Calculated properties

- Ca3Al2Si3O12 (Ia-3d), point defect Al_Si: r2SCAN with HSE06 band edges (remark: further charges may be stable) ZPL energy for electron capture by the 0 charge state 5.32 eV, Franck–Condon shift for electron capture at charge 0 1.34 eV, ⟨ħω⟩ (e⁻ capture, initial q = 0) 70 meV, lower bound on the HR factor for electron capture at charge 0 19.1, classical electron capture barrier ΔE_b (initial charge 0) 2.96 eV, peak photon energy emitted if electron capture by the 0 charge state is radiative 3.98 eV
- silicon pyrophosphate (SiP2O7) (P6_3/m), (10-10) surface plane, terminated by 2 O (out of P2O3) over P2O (out of P2O3) and 2 O, from the bulk band edges: r2SCAN EA 4.87 eV
- B19 TiPt(001), terminated by Pt over Ti: r2SCAN γ_surf 1.89 J/m²
- boron thiophosphate (BPS4) (I222), point defect v_B: r2SCAN+rVV10 with HSE06 band edges photoluminescence linewidth at 300 K for recombination of a conduction-band electron with the defect in charge state 0 0.65 eV